the gas-phase reaction W(CO)5(SMe2) → W(CO)5 + Me2S by PBE0-D3(BJ) => W-S bond distance to the departing ligand in the reactant complex 2.540 Å, sum of Wiberg-Mayer bond orders to the leaving ligand 0.38, relaxed force constant of the cleaved bond, before cleavage 112 N/m, q_Bader(LG), reactant (LG = leaving group) 0.10 e, De (frozen fragment geometries) 171 kJ/mol
zinc(II) oxide, Li-vacancy pair (Li(Zn)–V(Zn)), charge state -2, total spin 1/2, approximate point group C1 by DD-PBE0 on HSE06 geometries => total net spin on lithium atoms 0.00 electrons, total net spin on oxygen atoms 0.99 electrons, total net spin on zinc atoms 0.01 electrons
BaPd₂P₄ (space group I4/mmm), r2SCAN-optimized geometry by LAK + Boltzmann transport with a constant mean free path (remark: not checked against measurements) => transverse ordinary magnetoresistance Δρ/ρ0 (three-axis mean, B × mean free path = 100 T·nm) 3.1 %, transverse ordinary magnetoresistance Δρ/ρ0 (three-axis mean, B × mean free path = 1000 T·nm) 88 %, orbital contribution to the longitudinal magnetoresistance at Bλ = 100 T nm, averaged over x, y and z 1.0 %, orbital contribution to the longitudinal magnetoresistance at Bλ = 1000 T nm, averaged over x, y and z 21 %
reaction Rh(acac)(CO)2* → Rh(acac)(CO)* + CO* on Rh(111) precovered with 6.4 CH3 per nm², 1.57 nm² cell, acac: acetylacetonate by optB88-vdW//rev-vdW-DF2 (remark: the same calculation in rev-vdW-DF2 missed its lab check on clean surfaces' barriers) => activation barrier relative to the adsorbed reactant 0.15 eV, TS energy vs. gas-phase reactant -2.65 eV, ETS(covered) − ETS(clean), both relative to the gas phase 0.37 eV
Cl–Ru pair (neutral atoms, isolated), lowest-energy electronic state found by scalar-relativistic r2SCAN => energy difference ΔE between the second-lowest and lowest electronic configurations found at a separation of 1.8 Å 0.41 eV, energy difference ΔE between the second-lowest and lowest electronic configurations found at a separation of 2 Å 0.15 eV
ordered Hf₀.₅Zr₀.₅O₂ (space group Pc), substitutional La impurity at the Zr site (La(Zr)), polar orthorhombic phase, Hf and Zr in alternate (001) planes, charge +2, spin 3/2, about C1 symmetry, nucleus: La with 8 O at 2.29 to 2.91 Å, part of the defect, 4.7 Å from the atom with the most spin by r2SCAN on HSE06 geometries (remark: a lower, rearranged state exists; the ground state is unsure; the defect's images may have set the spin's place; the isotropic part lacks core polarization) => ¹³⁹La isotropic hyperfine coupling constant 51.3 MHz, b(¹³⁹La) (A∥ = a_iso + 2b) 14.6 MHz
splitting of surface-bound CH₃C(CH₃)NC into surface-bound CH₃C(CH₂)NC and H on the Ni/Si-terminated (111) face of NiSi already carrying 13.0 adsorbed silicon atoms per square nanometer, simulation cell of 1.16 nm² in the surface plane by rev-vdW-DF2 (remark: not checked against measurements; the surface itself rearranges) => surface reaction energy ΔE, each adsorbate in its own cell -0.14 eV
wurtzite-type Al₀.₆₇Sc₀.₃₃N with boron substituted on 16.7% of the cation sites, (0001) layer biaxially strained by -3%, one Al₂₄Sc₁₆B₈N₄₈ quasirandom cell, no configurational averaging by r²SCAN (remark: the same calculation in r2SCAN+rVV10 missed its lab check) => electronic dielectric constant in the basal plane 5.29, high-frequency dielectric constant parallel to the c axis 5.34
gas-phase dissociative electron attachment e⁻ + SnMe3(O2CH) → SnMe2(O2CH)⁻ + CH3 by B2GP-PLYP-D3(BJ)//ωB97X-D3(BJ) (remark: not checked against measurements) => thermochemical threshold Eth(0 K) 0.61 eV
N at the coincidence interface of Rh(111) with bcc Ta(110), one solute atom per 0.75 nm², matched at 6:5 surface cells, rotated by 19.5°, Ta strained by -0.4% and -2.4% by r²SCAN (remark: not checked against measurements; an idealized interface, with no sites tried inside the Ta; the host has moments that may be an artifact; the conductor would break within itself first) => free-surface segregation energy from an interstitial site in bulk Rh (negative if bound) (solute on the Ta fracture surface) -4.88 eV
fluorinated m-HfO₂(-111) (18.3 F/nm²) with adsorbed GaCl₃, undissociated, 0.76 molecules/nm² by HSE06-D3//r2SCAN+rVV10 (remark: not checked against measurements; counts from the monomer, though the vapour can be largely dimers; the surface is metastable, as it has a lower form; a bond of the surface opens) => ΔE_ads (negative means binding) -1.09 eV
clean (101) face of TiO₂ in the anatase structure, O atom (in Cl3MoO; bonded to Mo, and to Ti of the surface) of reacted MoOCl4 (split into Cl3MoO (on O and Ti) and Cl (on Ti)), adsorption density 0.86 nm⁻² by PBEsol ΔSCF on r2SCAN+rVV10 geometries (remark: not checked against measurements; other products may be lower) => O 1s core-level shift with respect to Mo-bound O in gaseous MoOCl₄ -1.96 eV
Σ9(114) symmetric [1-10] tilt boundary in face-centered cubic gold by r²SCAN (remark: this method missed its lab check; a lower structure may exist; may depend on the cell's size) => interfacial energy of the grain boundary 0.273 J/m², interface excess volume per area 0.15 Å
germanium (space group Fd-3m), interstitial He atom at an intrinsic stacking fault (ISF) on (111), 0 charge state, referenced to its preferred site in the bulk by PBEsol on rescaled r2SCAN geometries (VASP) (remark: not checked against measurements) => segregation energy at a site with 6 germanium neighbours, 1.7 Å from the fault centre -0.239 eV
gaseous GeMe2F2, name: difluorodimethylgermane by ωB97M-V//ωB97X-D3(BJ) (remark: not checked against measurements) => vertical IP 11.30 eV, adiabatic ionization energy 10.53 eV
amorphous In-Ga-Zn oxide (In:Ga:Zn = 3:1:1), Ga atom (with a share of the trapped electrons; neighbours O at 1.87, 1.91 and 1.92 Å; nearest metal In at 2.66 Å; 1.61 Å from the defect) at an O vacancy (charge 0; the missing O was bonded to 3 In and 1 Ga; nearest metals Ga at 1.6 Å, In at 1.8 Å, In at 2.4 Å, In at 2.7 Å and In at 3.4 Å) by r²SCAN (remark: not checked against measurements; a learned potential made the glass; with the core hole its sign may differ) => Ga 1s BE shift (initial state only) vs. mean Ga BE of the defect-free film 0.32 eV, change in the atom's initial-state Ga 1s binding energy on introducing the defect 0.25 eV
Cl-for-O substitution in the Ru(0001)/a-SiO₂/Ru(0001) stack (excess O: 1.1 nm⁻²), distance to the outermost electrode plane 2.1 Å, interface 1, neighbours: 1 Ru, 1 Si, sheet density 10.5×10¹³ cm⁻² by GGA-PBEsol (remark: one site in one model; the defect moves or rebonds away from this site) => Bader electron transfer from the defect to the electrode 0.17, Bader effective charge of the Cl atom (negative = electrons gained) -0.41 e
dissociation of adsorbed CH₃CH₂CH₂CH₂ into adsorbed CH₃CH₂CH₂CH and H on Ir(111) by RPBE//rev-vdW-DF2 => activation barrier relative to the adsorbed reactant 0.35 eV
amorphous In-Ga-Zn oxide (In:Ga:Zn = 5:1:3), In atom (bonded to 4 O; 3.60 Å from the defect) at an O vacancy holding one H (charge +1; as H on metal; the missing O was bonded to 1 Ga and 2 Zn; nearest metals Ga at 1.8 Å, Zn at 2.0 Å, Zn at 2.3 Å, Zn at 2.9 Å and Zn at 3.2 Å) by r²SCAN (remark: such values missed their lab check, which had only other elements; a learned potential made the glass) => QCC C_Q for In-115 -296 MHz, quadrupolar asymmetry parameter ηQ 0.58
clean c-TaN(100) with a distorted structure, C atom (bonded to 2 H, C and S) of intact adsorbed EtSH, adsorption density 0.65 nm⁻² by PBEsol ΔSCF on r2SCAN+rVV10 geometries (remark: not checked against measurements; the thin slab distorts; the surface is metastable, as it has a lower form; the slab is probably too thin, so it may be 0.4 eV off) => core-level C 1s binding-energy shift (relative to C bonded to 2 H, C and S in gaseous EtSH, after adding the adsorbate-free surface's work function) -1.93 eV
zinc(II) selenide, interstitial H (Hᵢ), charge +1, C3v symmetry, atom: the defect's H, with 1 Se as neighbours by r²SCAN => Einstein frequency along the stiffest axis (all other atoms fixed) 2304 cm^-1, middle principal Einstein frequency of the atom with the rest of the lattice held fixed 344 cm^-1, single-atom vibrational frequency in the softest direction with all other atoms frozen 341 cm^-1
breaking of the Ti-O bond by H₃PO₄(aq) in titanium silicate modeled as the cluster Ti(OH)₃-OSi(OH)₃, 3 additional explicit water molecules, 1 M etchant, pathway in which the metal first binds the incoming group by ωB97M-V/C-PCM//B3LYP-D4 (remark: this method missed its lab check; the change with temperature is unreliable; the metal has fewer neighbors than in many solids, so may react far more easily than its film; the metal may hold too few waters; ωB97M-V's barriers on metals are below measured ones; forms with a further bridge, which can be much lower, were left out) => log10(k_Eyring/s⁻¹) per bond at 80 °C with 1 mol/L etchant 5.0, log10(k_Eyring/s⁻¹) per bond at 160 °C with 1 mol/L etchant 6.5
amorphous phase of In-Ga-Zn-O with 4:2:3 cation stoichiometry, O atom (bonded to 1 In, 1 Ga and 1 Zn at 1.85 to 2.14 Å), defect-free quenched configuration #4 by r²SCAN (remark: such values missed their lab check; a learned potential made the glass) => nuclear quadrupole coupling constant C_Q of ¹⁷O 5.05 MHz, quadrupolar asymmetry parameter ηQ 0.65
Zn–Au pair (neutral atoms, isolated), lowest-energy state found, separate α and β spatial orbitals by scalar-relativistic LDA (remark: unlike r2SCAN's) => 2M_S at R = 0.45 Å 1